anatase TiO2 with 1 Mg for Ti and 1 O vacancy in 16 formula units (lowest arrangement found, stress-free, space group Pm, the ideal anatase cell's axes a ≤ b) was studied in PBEsol on r2SCAN+rVV10 geometries (remark: not checked against measurements), where its mean Born effective charge of O along a equals -3.17 e, its mean Born effective charge of O along b equals -2.97 e and its mean Born effective charge of O along c equals -2.78 e.
a substitutional P impurity at a lattice site 1.2 Å beneath the (110) surface of Rh (optimized geometry has P off its nominal site) was studied in BEEF-vdW on rescaled rev-vdW-DF2 geometries (remark: the same calculation in rev-vdW-DF2 missed its lab check on pure metals), where its substitution energy (P taken from gaseous PH3 minus 3/2 H2, Rh returned to solid Rh) equals -1.60 eV and its segregation energy (from the like site 5.2 Å deep, negative if this site is favored) equals -1.14 eV.